Relaxed structures from a DFT study of Cl2 adsorbed on bare rutile SnO2(110)

They can include metastable forms and reference structures, such as a clean host or a free molecule. Learned potentials proposed many of the starting structures, and made any amorphous part.

A slab (Cl2O96Sn48), relaxed in r2SCAN+rVV10 with the first 72 atoms held:
146
Lattice="11.7086 0 0 4.0184 10.9974 0 0 0 30" pbc="T T F"
O 7.163 0.916 5
O 9.784 2.749 5
O 12.405 4.582 5
O 3.318 6.415 5
O 5.939 8.248 5
O 8.56 10.081 5
Sn 5.852 0 6.164
Sn 8.473 1.833 6.164
Sn 11.095 3.666 6.164
Sn 13.716 5.498 6.164
Sn 4.628 7.331 6.164
Sn 7.25 9.164 6.164
O 9.682 0.104 6.285
O 4.644 1.728 6.286
O 12.303 1.937 6.285
O 7.265 3.561 6.286
O 3.216 3.77 6.285
O 9.886 5.394 6.286
O 5.837 5.603 6.285
O 12.507 7.226 6.286
O 8.458 7.436 6.285
O 3.42 9.059 6.286
O 11.079 9.269 6.285
O 6.041 10.892 6.286
Sn 11.706 0 6.57
Sn 2.619 1.833 6.57
Sn 5.24 3.666 6.57
Sn 7.861 5.498 6.57
Sn 10.482 7.331 6.57
Sn 13.104 9.164 6.57
O 7.163 0.916 7.616
O 9.784 2.749 7.616
O 12.405 4.582 7.616
O 3.318 6.415 7.616
O 5.939 8.248 7.616
O 8.56 10.08 7.616
O 11.706 0 8.556
O 2.619 1.833 8.556
O 5.24 3.666 8.556
O 7.861 5.499 8.556
O 10.482 7.332 8.556
O 13.103 9.165 8.556
Sn 7.163 0.916 9.634
Sn 9.784 2.749 9.634
Sn 12.405 4.582 9.634
Sn 3.317 6.415 9.634
Sn 5.939 8.248 9.634
Sn 8.56 10.081 9.634
O 9.226 0.756 9.745
O 5.099 1.077 9.744
O 11.848 2.589 9.745
O 7.72 2.91 9.744
O 2.76 4.421 9.745
O 10.341 4.743 9.744
O 5.381 6.254 9.745
O 12.962 6.576 9.744
O 8.002 8.087 9.745
O 3.875 8.409 9.744
O 10.623 9.92 9.745
O 6.496 10.242 9.744
Sn 1.308 0.916 9.898
Sn 3.929 2.749 9.898
Sn 6.551 4.582 9.898
Sn 9.172 6.415 9.898
Sn 11.793 8.248 9.898
Sn 14.414 10.081 9.898
O 11.706 0 11.166
O 2.619 1.833 11.166
O 5.24 3.666 11.166
O 7.861 5.498 11.166
O 10.482 7.331 11.166
O 13.104 9.164 11.166
O 7.156 0.93 11.716
O 9.776 2.761 11.72
O 12.394 4.593 11.716
O 3.314 6.44 11.72
O 5.927 8.265 11.729
O 8.537 10.092 11.72
Sn 5.847 0.004 12.974
Sn 8.467 1.842 12.987
Sn 11.088 3.675 12.987
Sn 13.713 5.505 12.974
Sn 4.63 7.344 13.013
Sn 7.237 9.167 13.013
O 9.637 0.169 13.12
O 12.257 2.002 13.12
O 3.173 3.832 13.105
O 5.795 5.664 13.124
O 8.415 7.496 13.124
O 11.036 9.33 13.104
Sn 11.696 0.015 13.244
O 4.68 1.679 13.162
Sn 2.613 1.847 13.24
O 7.299 3.512 13.161
O 9.92 5.345 13.161
O 12.54 7.175 13.162
O 3.452 9.017 13.174
Sn 13.092 9.174 13.24
O 6.07 10.848 13.173
Sn 5.232 3.678 13.251
Sn 7.852 5.511 13.254
Sn 10.473 7.343 13.251
O 7.174 0.903 14.328
O 9.789 2.742 14.332
O 12.413 4.567 14.328
O 3.324 6.374 14.316
O 8.596 10.061 14.316
O 5.955 8.225 14.366
O 11.644 0.089 15.271
O 2.583 1.924 15.254
O 5.208 3.718 15.271
O 7.834 5.538 15.275
O 10.444 7.38 15.271
O 13.03 9.229 15.254
Sn 7.167 0.92 16.312
Sn 9.765 2.776 16.314
Sn 12.4 4.579 16.312
Sn 3.308 6.412 16.296
Sn 8.566 10.089 16.296
Sn 5.898 8.306 16.389
O 3.842 8.368 16.367
O 6.545 10.258 16.367
O 5.135 1.038 16.55
O 7.741 2.864 16.559
O 2.705 4.485 16.649
O 10.377 4.707 16.56
O 12.986 6.528 16.55
O 10.583 9.993 16.649
O 9.199 0.832 16.67
Sn 1.323 0.935 16.663
O 11.785 2.64 16.67
Sn 3.929 2.761 16.721
Sn 6.532 4.61 16.723
O 5.314 6.347 16.673
Sn 9.152 6.442 16.723
O 7.938 8.182 16.673
Sn 11.782 8.252 16.721
Sn 14.391 10.073 16.663
O 2.629 1.799 17.87
O 5.248 3.656 17.889
O 7.897 5.447 17.885
O 10.488 7.32 17.89
O 13.132 9.143 17.871
O 4.134 10.829 17.855
Cl 5.338 9.105 18.94
Cl 6.409 7.57 19.847

A slab (Cl2O96Sn48), relaxed in r2SCAN+rVV10 with the first 72 atoms held:
146
Lattice="11.7086 0 0 4.0184 10.9974 0 0 0 30" pbc="T T F"
O 7.163 0.916 5
O 9.784 2.749 5
O 12.405 4.582 5
O 3.318 6.415 5
O 5.939 8.248 5
O 8.56 10.081 5
Sn 5.852 0 6.164
Sn 8.473 1.833 6.164
Sn 11.095 3.666 6.164
Sn 13.716 5.498 6.164
Sn 4.628 7.331 6.164
Sn 7.25 9.164 6.164
O 9.682 0.104 6.285
O 4.644 1.728 6.286
O 12.303 1.937 6.285
O 7.265 3.561 6.286
O 3.216 3.77 6.285
O 9.886 5.394 6.286
O 5.837 5.603 6.285
O 12.507 7.226 6.286
O 8.458 7.436 6.285
O 3.42 9.059 6.286
O 11.079 9.269 6.285
O 6.041 10.892 6.286
Sn 11.706 0 6.57
Sn 2.619 1.833 6.57
Sn 5.24 3.666 6.57
Sn 7.861 5.498 6.57
Sn 10.482 7.331 6.57
Sn 13.104 9.164 6.57
O 7.163 0.916 7.616
O 9.784 2.749 7.616
O 12.405 4.582 7.616
O 3.318 6.415 7.616
O 5.939 8.248 7.616
O 8.56 10.08 7.616
O 11.706 0 8.556
O 2.619 1.833 8.556
O 5.24 3.666 8.556
O 7.861 5.499 8.556
O 10.482 7.332 8.556
O 13.103 9.165 8.556
Sn 7.163 0.916 9.634
Sn 9.784 2.749 9.634
Sn 12.405 4.582 9.634
Sn 3.317 6.415 9.634
Sn 5.939 8.248 9.634
Sn 8.56 10.081 9.634
O 9.226 0.756 9.745
O 5.099 1.077 9.744
O 11.848 2.589 9.745
O 7.72 2.91 9.744
O 2.76 4.421 9.745
O 10.341 4.743 9.744
O 5.381 6.254 9.745
O 12.962 6.576 9.744
O 8.002 8.087 9.745
O 3.875 8.409 9.744
O 10.623 9.92 9.745
O 6.496 10.242 9.744
Sn 1.308 0.916 9.898
Sn 3.929 2.749 9.898
Sn 6.551 4.582 9.898
Sn 9.172 6.415 9.898
Sn 11.793 8.248 9.898
Sn 14.414 10.081 9.898
O 11.706 0 11.166
O 2.619 1.833 11.166
O 5.24 3.666 11.166
O 7.861 5.498 11.166
O 10.482 7.331 11.166
O 13.104 9.164 11.166
O 7.185 0.905 11.72
O 9.795 2.733 11.729
O 12.407 4.558 11.72
O 3.328 6.405 11.716
O 5.946 8.237 11.72
O 8.566 10.067 11.716
Sn 8.485 1.831 13.013
Sn 11.092 3.654 13.013
Sn 2.009 5.493 12.974
Sn 4.634 7.323 12.987
Sn 7.255 9.156 12.987
Sn 9.875 10.993 12.974
O 4.686 1.668 13.105
O 7.307 3.501 13.124
O 9.927 5.333 13.124
O 12.549 7.166 13.105
O 3.465 8.996 13.121
O 6.085 10.828 13.121
O 9.652 0.15 13.173
Sn 2.63 1.823 13.24
O 12.271 1.981 13.173
O 3.182 3.822 13.161
O 5.802 5.653 13.161
O 8.423 7.485 13.161
Sn 13.109 9.15 13.24
O 11.042 9.319 13.161
Sn 4.026 10.983 13.244
Sn 5.249 3.654 13.251
Sn 7.87 5.486 13.253
Sn 10.49 7.319 13.251
O 7.126 0.937 14.316
O 12.398 4.624 14.316
O 3.308 6.431 14.328
O 5.933 8.255 14.332
O 8.548 10.094 14.328
O 9.767 2.773 14.365
O 2.692 1.768 15.254
O 5.278 3.618 15.271
O 7.888 5.46 15.275
O 10.514 7.28 15.271
O 13.138 9.074 15.254
O 4.077 10.91 15.271
Sn 7.156 0.909 16.296
Sn 12.414 4.585 16.296
Sn 3.322 6.419 16.312
Sn 5.957 8.222 16.314
Sn 8.555 10.078 16.312
O 9.177 0.74 16.368
O 11.88 2.63 16.367
Sn 9.824 2.692 16.388
O 5.139 1.005 16.649
O 2.736 4.47 16.55
O 5.344 6.29 16.56
O 13.016 6.513 16.649
O 7.981 8.134 16.56
O 10.586 9.96 16.551
Sn 1.33 0.924 16.663
Sn 3.939 2.745 16.721
O 7.784 2.816 16.673
Sn 6.57 4.556 16.723
O 10.407 4.651 16.672
Sn 9.19 6.388 16.723
Sn 11.793 8.237 16.721
O 3.936 8.358 16.67
Sn 14.399 10.063 16.663
O 6.523 10.166 16.67
O 11.588 0.169 17.855
O 2.59 1.855 17.871
O 5.234 3.677 17.89
O 7.825 5.551 17.885
O 10.474 7.341 17.89
O 13.093 9.199 17.871
Cl 10.384 1.895 18.939
Cl 9.316 3.435 19.84

A slab (Cl2O96Sn48), relaxed in r2SCAN+rVV10 with the first 72 atoms held:
146
Lattice="11.7086 0 0 4.0184 10.9974 0 0 0 30" pbc="T T F"
O 7.163 0.916 5
O 9.784 2.749 5
O 12.405 4.582 5
O 3.318 6.415 5
O 5.939 8.248 5
O 8.56 10.081 5
Sn 5.852 0 6.164
Sn 8.473 1.833 6.164
Sn 11.095 3.666 6.164
Sn 13.716 5.498 6.164
Sn 4.628 7.331 6.164
Sn 7.25 9.164 6.164
O 9.682 0.104 6.285
O 4.644 1.728 6.286
O 12.303 1.937 6.285
O 7.265 3.561 6.286
O 3.216 3.77 6.285
O 9.886 5.394 6.286
O 5.837 5.603 6.285
O 12.507 7.226 6.286
O 8.458 7.436 6.285
O 3.42 9.059 6.286
O 11.079 9.269 6.285
O 6.041 10.892 6.286
Sn 11.706 0 6.57
Sn 2.619 1.833 6.57
Sn 5.24 3.666 6.57
Sn 7.861 5.498 6.57
Sn 10.482 7.331 6.57
Sn 13.104 9.164 6.57
O 7.163 0.916 7.616
O 9.784 2.749 7.616
O 12.405 4.582 7.616
O 3.318 6.415 7.616
O 5.939 8.248 7.616
O 8.56 10.08 7.616
O 11.706 0 8.556
O 2.619 1.833 8.556
O 5.24 3.666 8.556
O 7.861 5.499 8.556
O 10.482 7.332 8.556
O 13.103 9.165 8.556
Sn 7.163 0.916 9.634
Sn 9.784 2.749 9.634
Sn 12.405 4.582 9.634
Sn 3.317 6.415 9.634
Sn 5.939 8.248 9.634
Sn 8.56 10.081 9.634
O 9.226 0.756 9.745
O 5.099 1.077 9.744
O 11.848 2.589 9.745
O 7.72 2.91 9.744
O 2.76 4.421 9.745
O 10.341 4.743 9.744
O 5.381 6.254 9.745
O 12.962 6.576 9.744
O 8.002 8.087 9.745
O 3.875 8.409 9.744
O 10.623 9.92 9.745
O 6.496 10.242 9.744
Sn 1.308 0.916 9.898
Sn 3.929 2.749 9.898
Sn 6.551 4.582 9.898
Sn 9.172 6.415 9.898
Sn 11.793 8.248 9.898
Sn 14.414 10.081 9.898
O 11.706 0 11.166
O 2.619 1.833 11.166
O 5.24 3.666 11.166
O 7.861 5.498 11.166
O 10.482 7.331 11.166
O 13.104 9.164 11.166
O 7.196 0.926 11.726
O 12.384 4.554 11.726
O 3.311 6.431 11.714
O 5.929 8.261 11.721
O 8.546 10.092 11.714
O 9.791 2.739 11.751
Sn 5.86 0.006 12.962
Sn 13.707 5.493 12.962
Sn 4.627 7.331 12.989
Sn 7.25 9.165 12.99
O 4.689 1.677 13.117
Sn 8.49 1.849 13.061
Sn 11.073 3.655 13.061
O 3.181 3.831 13.115
O 5.793 5.663 13.127
O 12.54 7.166 13.117
O 8.416 7.497 13.127
O 11.034 9.322 13.115
Sn 11.704 0.003 13.248
O 9.653 0.15 13.182
Sn 2.631 1.841 13.218
O 12.27 1.98 13.182
O 7.299 3.513 13.154
O 9.919 5.345 13.154
O 3.461 9.012 13.17
Sn 13.092 9.155 13.218
O 6.072 10.838 13.17
Sn 5.241 3.67 13.25
Sn 7.859 5.502 13.252
Sn 10.478 7.331 13.25
O 7.141 0.891 14.317
O 12.436 4.594 14.317
O 3.312 6.415 14.323
O 5.942 8.243 14.332
O 8.562 10.085 14.323
O 9.785 2.747 14.432
O 2.699 1.843 15.224
O 13.066 9.092 15.224
O 5.213 3.697 15.268
O 7.825 5.55 15.264
O 10.463 7.367 15.268
O 4.029 10.978 15.325
Sn 7.162 0.904 16.3
Sn 12.416 4.578 16.3
Sn 3.315 6.416 16.307
Sn 5.948 8.234 16.314
Sn 8.559 10.083 16.307
O 9.183 0.742 16.462
O 11.876 2.624 16.462
O 7.704 2.83 16.478
Sn 9.78 2.755 16.545
O 10.421 4.73 16.479
Sn 1.388 0.98 16.567
O 5.132 1.015 16.601
O 2.73 4.477 16.607
O 5.327 6.318 16.628
O 13.008 6.523 16.601
O 7.961 8.16 16.628
O 3.911 8.382 16.572
O 10.582 9.968 16.607
Sn 14.327 10.028 16.567
O 6.508 10.198 16.572
Sn 3.96 2.766 16.733
Sn 6.563 4.567 16.709
Sn 9.182 6.399 16.709
Sn 11.766 8.225 16.733
O 11.694 0.017 17.884
O 2.625 1.806 17.854
O 5.251 3.681 17.9
O 7.867 5.491 17.867
O 10.464 7.327 17.9
O 13.126 9.15 17.854
Cl 9.83 2.683 18.897
Cl 4.566 10.211 19.255
